DFT results

We ran r²SCAN+rVV10 on tetragonal SrTh₅Sb₃ (I4/mmm, tetragonal) and found that its net magnetic moment is 0.00 μB per atom.

We ran r2SCAN on CaSi4O9 (C2/m) and found that its density is 2.70 g/cm³, its energy above competing phases is 66 meV/atom and its cohesive energy is 6.36 eV/atom.

When cubic BiBO₃ (P2₁3, cubic) is calculated with r2SCAN, the formation energy is -1.89 eV per atom.

We ran r²SCAN+rVV10 on tetragonal KSi (I4₁/acd, tetragonal) and found that its net magnetic moment is 0.00 μB per atom.

When rhombohedral SrSn₂As₂ (R3̄m, rhombohedral) is calculated with HSE06, the band gap of a free layer in HSE06 is 1.44 eV.

When monoclinic GdBi₁₇Te₁₇Se₁₈S (Cm, monoclinic) is calculated with HSE06, the calculated band gap is 0.59 eV.

We ran LDA on orthorhombic Zr₇N₈ (Fmm2, orthorhombic) and found that its volume is 12.2 Å³ per atom.

We ran r²SCAN+rVV10 on TcB3O8 (P212121) and found that its formation energy is -2.06 eV per atom.

When Sc2Re3Os (P63/mmc) is calculated with r2SCAN, the shear modulus is 73 GPa and the Young's modulus is 200 GPa.

When ilmenite-type MgGeO₃ (R3̄, rhombohedral) is calculated with HSE06, the complexity factor of the electrons in HSE06 is 1, the electron mass in HSE06, in the lightest direction is 0.34 mₑ, the electron mass in HSE06, in the heaviest direction is 0.39 mₑ, the assured complexity factor of the electrons in HSE06 is 1, the assured density-of-states mass of the electrons in HSE06 is 0.35 mₑ and the least vertical distance from the electrons' band to the next, near its edge, in HSE06, up to 5 eV is 3.15 eV.

We ran r²SCAN+rVV10 on monoclinic ScAsO₄ (P2₁/c, monoclinic) and found that its density is 4.94 g/cm³, its energy above competing phases is 102 meV/atom and its cohesive energy is 5.54 eV/atom.

We ran r2SCAN on monoclinic Gd₃Si₂O₆Cl₅ (001) (C2/m, monoclinic) and found that its surface energy is 0.27 J/m².